| Formula | Case | Theory | Remark | Result |
|---|---|---|---|---|
| polar orthorhombic (Pca21) ZrO₂ with In on 6.25% of the cation sites and compensating vacancies on 1.56% of the O sites | ε_biax = 0%, (111) film, one Zr₃₀In₂O₆₃ SQS, monodomain, axes: 1 long, 3 along P (P = 0 in fluorite) | LDA | not checked against measurements | e33 -1.53 C m⁻²; e31 -1.02 C m⁻²; e32 -1.48 C m⁻²; e15 -0.09 C m⁻²; e24 0.74 C m⁻² |
| Be-doped wurtzite ZnO with Be on 50% of cation sites | no applied stress, one SQS realization with cell contents Zn₂₄Be₂₄O₄₈, uniformly poled (one domain) | LDA | not checked against measurements; functionals disagree widely | e33 0.83 C m⁻² |
| Lu-doped wurtzite Al₀.₈₃Sc₀.₁₇N with Lu on 8.33% of cation sites | no applied stress, one SQS realization with cell contents Al₃₆Sc₈Lu₄N₄₈, uniformly poled (one domain) | PBEsol | not checked against measurements | e33 2.28 C m⁻²; e31 -0.75 C m⁻²; e15 -0.29 C m⁻²; e31,f -2.02 C m⁻² |
| HfO₂ in the polar orthorhombic phase (space group Pca2_1, No. 29) with uncompensated V_O on 1.56% of O sites | Hf₃₂O₆₃ supercell, -2% biaxial strain in the (111) film plane, monodomain, long axis in direction 1 and fluorite-referenced polarization in direction 3 | PBEsol | not checked against measurements | e33 -1.81 C m⁻²; e31 -1.13 C m⁻²; e32 -1.47 C m⁻²; e15 -0.11 C m⁻²; e24 0.74 C m⁻² |
| La-doped wurtzite Al₀.₇₅Sc₀.₂₅N with La on 8.33% of cation sites | single-domain (0001) epitaxial film, +3% biaxial strain, alloy modeled by one Al₃₂Sc₁₂La₄N₄₈ SQS | PBEsol | not checked against measurements | e33 3.42 C m⁻²; e31 -0.69 C m⁻²; e15 -0.26 C m⁻²; e31,f -3.36 C m⁻² |
| wurtzite GaN with Ge on 18.8% of the cation sites and compensating vacancies on 6.25% of the cation sites | stress-free, one quasi-random Ga36Ge9N48 cell, single domain | LDA | not checked against measurements | e33 0.82 C m⁻²; e31 -0.45 C m⁻²; e15 -0.31 C m⁻²; e31,f -0.65 C m⁻² |
| Pca2_1 HfO₂:Al with 6.25% Al on the cation sublattice and 1.56% compensating plus 3.12% uncompensated V_O on the O sublattice | at zero stress, single quasirandom Hf₃₀Al₂O₆₁ supercell without domain walls, tensor axes: 1 long axis, 3 along P (P = 0 in fluorite) | r2SCAN+rVV10 | not checked against measurements | e33 -1.15 C m⁻²; e31 -1.07 C m⁻²; e32 -1.08 C m⁻²; e15 -0.15 C m⁻²; e24 0.83 C m⁻² |
| polar orthorhombic (Pca21) Hf₀.₇₅Zr₀.₂₅O₂ with Ba on 3.12% of the cation sites and compensating vacancies on 1.56% of the O sites | at zero stress, single quasirandom Hf₂₃Zr₈BaO₆₃ supercell without domain walls, tensor axes: 1 long axis, 3 along P (P = 0 in fluorite) | LDA | not checked against measurements | e33 -1.62 C m⁻²; e31 -1.24 C m⁻²; e32 -1.63 C m⁻²; e15 -0.17 C m⁻²; e24 0.64 C m⁻² |
| polar orthorhombic (Pca21) ZrO₂ with Gd on 6.25% of the cation sites and compensating vacancies on 1.56% of the O sites | ε_biax = +1%, (001) film, one Zr₃₀Gd₂O₆₃ SQS, monodomain, axes: 1 long, 3 along P (P = 0 in fluorite) | r²SCAN | not checked against measurements | e33 -1.39 C m⁻²; e31 -1.86 C m⁻²; e32 -1.71 C m⁻²; e15 -0.25 C m⁻²; e24 0.75 C m⁻² |
| polar orthorhombic (Pca21) HfO₂ with Sr on 6.25% of the cation sites and compensating vacancies on 3.12% of the O sites | ε_biax = -2%, (001) film, one Hf₃₀Sr₂O₆₂ SQS, monodomain, axes: 1 long, 3 along P (P = 0 in fluorite) | PBEsol | not checked against measurements | e33 -0.87 C m⁻²; e31 -0.72 C m⁻²; e32 -1.65 C m⁻²; e15 -0.04 C m⁻²; e24 0.59 C m⁻² |
| polar orthorhombic (Pca21) ZrO₂ with Ga on 6.25% of the cation sites and compensating vacancies on 1.56% of the O sites | ε_biax = 0%, (111) film, one Zr₃₀Ga₂O₆₃ SQS, monodomain, axes: 1 long, 3 along P (P = 0 in fluorite) | r²SCAN | not checked against measurements | e33 -1.21 C m⁻²; e31 -1.59 C m⁻²; e32 -1.99 C m⁻²; e15 -0.26 C m⁻²; e24 0.99 C m⁻² |
| Ga-doped wurtzite AlN with Ga on 66.7% of cation sites | no applied stress, one SQS realization with cell contents Ga₃₂Al₁₆N₄₈, uniformly poled (one domain) | r2SCAN+rVV10 | not checked against measurements | e33 0.97 C m⁻²; e31 -0.49 C m⁻²; e15 -0.33 C m⁻²; e31,f -0.73 C m⁻² |
| ZrO₂:Si (polar orthorhombic, Pca2_1) with Si on 6.25% of cation sites and 3.12% of O sites vacant, the vacancies uncompensated | at zero stress, single quasirandom Zr₃₀Si₂O₆₂ supercell without domain walls, tensor axes: 1 long axis, 3 along P (P = 0 in fluorite) | r2SCAN+rVV10 | not checked against measurements | e33 -1.32 C m⁻²; e31 -1.13 C m⁻²; e32 -1.15 C m⁻²; e15 -0.11 C m⁻²; e24 0.73 C m⁻² |
| B-doped wurtzite AlN with B on 4.17% of cation sites | single-domain (0001) epitaxial film, -3% biaxial strain, alloy modeled by one Al₄₆B₂N₄₈ SQS | r²SCAN | not checked against measurements | e33 0.88 C m⁻²; e31 -0.73 C m⁻²; e15 -0.49 C m⁻²; e31,f -0.94 C m⁻² |
| polar orthorhombic (Pca21) ZrO2 with Mn on 6.25% of the cation sites and compensating vacancies on 3.12% of the O sites | stress-free, one quasi-random Zr30Mn2O62 cell, single domain, axis 1 the long one and 3 along the polarization as counted from fluorite | LDA | not checked against measurements | e33 -1.50 C m⁻²; e31 -0.93 C m⁻²; e32 -1.64 C m⁻²; e15 -0.11 C m⁻²; e24 0.69 C m⁻² |
| Ca/Sn co-substituted wurtzite GaN with cation-site fractions of 16.7% Ca and 16.7% Sn | no applied stress, one SQS realization with cell contents Ga₃₂Ca₈Sn₈N₄₈, uniformly poled (one domain) | r2SCAN+rVV10 | not checked against measurements | e33 1.13 C m⁻²; e31 -0.51 C m⁻²; e15 -0.35 C m⁻²; e31,f -0.96 C m⁻² |
| polar orthorhombic (Pca21) HfO2 with Al on 6.25% of the cation sites and compensating vacancies on 1.56% of the O sites | stress-free, one quasi-random Hf30Al2O63 cell, single domain, axis 1 the long one and 3 along the polarization as counted from fluorite | r2SCAN+rVV10 | not checked against measurements | e33 -1.47 C m⁻²; e31 -1.97 C m⁻²; e32 -1.64 C m⁻²; e15 -0.38 C m⁻²; e24 0.84 C m⁻² |
| wurtzite GaN with Zn on 16.7% of the cation sites and Hf on 16.7% of the cation sites | stress-free, one quasi-random Ga32Zn8Hf8N48 cell, single domain | PBEsol | not checked against measurements | e33 1.58 C m⁻²; e31 -0.50 C m⁻²; e15 -0.26 C m⁻²; e31,f -1.18 C m⁻² |
| polar orthorhombic (Pca21) HfO2 with Gd on 12.5% of the cation sites and compensating vacancies on 3.12% of the O sites | (111) film at -2% biaxial strain, one quasi-random Hf28Gd4O62 cell, single domain, axis 1 the long one and 3 along the polarization as counted from fluorite | PBEsol | not checked against measurements | e33 -1.09 C m⁻²; e31 -0.50 C m⁻²; e32 -1.01 C m⁻²; e15 0.13 C m⁻²; e24 0.69 C m⁻² |
| ZrO₂ (Pca2₁) doped with Ge at 6.25% of the cation sublattice | ε_biax = 0%, (001) film, one Zr₃₀Ge₂O₆₄ SQS, monodomain, axes: 1 long, 3 along P (P = 0 in fluorite) | PBEsol | not checked against measurements | e33 -1.76 C m⁻²; e31 -2.17 C m⁻²; e32 -2.07 C m⁻²; e15 -0.36 C m⁻²; e24 0.94 C m⁻² |
| polar orthorhombic (Pca21) Hf0.5Zr0.5O2 with W on 6.25% of the cation sites and compensating vacancies on 3.12% of the cation sites | stress-free, one quasi-random Zr15Hf14W2O64 cell, single domain, axis 1 the long one and 3 along the polarization as counted from fluorite | PBEsol | not checked against measurements | e33 -1.51 C m⁻²; e31 -2.06 C m⁻²; e32 -1.57 C m⁻²; e15 -0.30 C m⁻²; e24 0.61 C m⁻² |
| wurtzite ZnO with Li on 8.33% of the cation sites and Al on 8.33% of the cation sites | stress-free, one quasi-random Zn40Li4Al4O48 cell, single domain | PBEsol | not checked against measurements | e33 1.17 C m⁻²; e31 -0.64 C m⁻²; e15 -0.46 C m⁻²; e31,f -1.23 C m⁻² |
| polar orthorhombic (Pca21) ZrO2 with Ti on 6.25% of the cation sites | (001) film at -2% biaxial strain, one quasi-random Zr30Ti2O64 cell, single domain, axis 1 the long one and 3 along the polarization as counted from fluorite | PBEsol | not checked against measurements | e33 -0.91 C m⁻²; e31 -1.09 C m⁻²; e32 -2.06 C m⁻²; e15 -0.13 C m⁻²; e24 0.96 C m⁻² |
| Ga-doped wurtzite Al₀.₇₅Sc₀.₂₅N with Ga on 8.33% of cation sites | no applied stress, one SQS realization with cell contents Al₃₂Sc₁₂Ga₄N₄₈, uniformly poled (one domain) | r²SCAN | not checked against measurements | e33 2.05 C m⁻²; e31 -0.66 C m⁻²; e15 -0.26 C m⁻²; e31,f -1.66 C m⁻² |